First-principles data

[DFT (PBE)] In₂NSb (P-4m2), at p = 3 GPa: density of electronic states g(E) within roughly 0.2 eV on either side of the Fermi level = 0.408 states/eV per atom, mean Fermi velocity ⟨vF⟩ = 5.298 10⁵ m/s
[PBE+D3(BJ)] NbWS₄ (P-6m2), +4.5% (0001) biaxial strain, out-of-plane dimension fixed: density of electronic states g(E) within roughly 0.2 eV on either side of the Fermi level = 0.484 states/eV per atom, total energy per atom referenced to zero strain = 58.58 meV/atom, average of the two in-plane principal stresses (tension taken as positive) = 10.38 GPa
[rev-vdW-DF2] Y₂AuAlTe₅ (P3m1), under biaxial strain of +2.4% in the (10-10) plane: density of electronic states g(E) within roughly 0.2 eV on either side of the Fermi level = 0.238 states/eV per atom, total energy per atom referenced to zero strain = 4.847 meV/atom, average of the two in-plane principal stresses (tension taken as positive) = 1.076 GPa
[MS2] Zr₂NS (P4/mmm): density of electronic states g(E) within roughly 0.2 eV on either side of the Fermi level = 0.523 states/eV per atom, mean Fermi velocity ⟨vF⟩ = 7.961 10⁵ m/s
[SCAN] TaSi₃C₂Ge₂ (Pm), [100] axis strained uniaxially by +1.6%: density of electronic states g(E) within roughly 0.2 eV on either side of the Fermi level = 0.170 states/eV per atom
[revPBE] Sc₆NiTe₂ (P-62m): density of electronic states g(E) within roughly 0.2 eV on either side of the Fermi level = 1.253 states/eV per atom
[DFT (LDA)] Ge₂Si₃C₃Sn₂ (P3m1), under biaxial strain of +1% in the (0001) plane: density of electronic states g(E) within roughly 0.2 eV on either side of the Fermi level = 0.162 states/eV per atom
[DFT (r2SCAN)] SrMn₂Sb₂ (P-3m1) (remark: not the ground state): density of electronic states g(E) within roughly 0.2 eV on either side of the Fermi level = 0.567 states/eV per atom, spin polarization near EF = -21.45 %, largest atomic spin magnetic moment = 4.023 Bohr magnetons